compound  symmetry  system  theory  remark  result
cubic gallium antimonide  F-43m  knocked-on antimony atom, bonded to 4 Ga, 144-atom cell at 0 K, kicked along [0.75 0.4 1], 54° from pointing at a bonded neighbour, on a line that passes 1.4 Å from the Sb atom 4.1 Å ahead, one trajectory after a recoil of 13.1 eV  r²SCAN molecular dynamics  -  kinetic energy of the struck atom (at 76.83 fs) 3.19 eV; kinetic energy of the struck atom (at 114.31 fs) 1.13 eV; kinetic energy of the struck atom (at 172.57 fs) 0.42 eV; kinetic energy of the struck atom (at 255.07 fs) 0.03 eV; kinetic energy of the struck atom (at 386.69 fs) 0.09 eV; kinetic energy of the struck atom (at 574.19 fs) 0.16 eV
cubic aluminum arsenide  F-43m  knocked-on aluminum atom, bonded to 4 As, 144-atom cell at 0 K, kicked about 3° off [110], 38° from pointing at a bonded neighbour, on a line that passes 0.2 Å from the Al atom 4.0 Å ahead, one trajectory after a recoil of 11.9 eV  r²SCAN molecular dynamics  -  kinetic energy of the struck atom (at 3.67 fs) 11.33 eV; kinetic energy of the struck atom (at 4.92 fs) 10.88 eV; kinetic energy of the struck atom (at 7.51 fs) 9.60 eV; kinetic energy of the struck atom (at 11.77 fs) 7.28 eV; kinetic energy of the struck atom (at 16.6 fs) 6.42 eV; kinetic energy of the struck atom (at 24.85 fs) 6.36 eV
InP  F-43m  recoiling P atom, bonded to 4 In, 144-atom cell at 0 K, kicked along [0.75 0.4 1], 54° from pointing at a bonded neighbour, on a line that passes 1.4 Å from the P atom 3.9 Å ahead, one trajectory after a recoil of 10.9 eV  r²SCAN molecular dynamics  may be off, as a trajectory didn't conserve energy well  kinetic energy of the struck atom (at 435.84 fs) 0.17 eV; kinetic energy of the struck atom (at 654.97 fs) 0.13 eV; kinetic energy of the struck atom (at 978.46 fs) 0.14 eV; kinetic energy of the struck atom (at 1465.35 fs) 0.66 eV
antimony(III) telluride  -  knocked-on tellurium atom, tetradymite structure, bonded to 3 Sb, 140-atom cell at 0 K, at r2SCAN+rVV10's lattice, kicked about 3° off the line of one of its bonds, towards that neighbour, 3° from pointing at a bonded neighbour, 53° from the c axis, on a line that passes 0.2 Å from the Sb atom 3.0 Å ahead, one trajectory after a recoil of 35.7 eV  r²SCAN molecular dynamics  -  kinetic energy of the struck atom (at 882.19 fs) 0.48 eV; kinetic energy of the struck atom (at 1324.69 fs) 0.13 eV
MoS2  -  recoiling S atom, 2H polytype, bonded to 3 Mo, 150-atom cell at 0 K, at r2SCAN+rVV10's lattice, kicked about 3° off [10-10], 65° from pointing at a bonded neighbour, on a line that passes 1.4 Å from the Mo atom 3.7 Å ahead, one trajectory after a recoil of 15.7 eV  r²SCAN molecular dynamics  -  kinetic energy of the struck atom (at 38.71 fs) 2.89 eV; kinetic energy of the struck atom (at 61.2 fs) 0.97 eV; kinetic energy of the struck atom (at 87.09 fs) 0.13 eV; kinetic energy of the struck atom (at 134.46 fs) 0.25 eV; kinetic energy of the struck atom (at 198.56 fs) 0.47 eV; kinetic energy of the struck atom (at 299.13 fs) 0.08 eV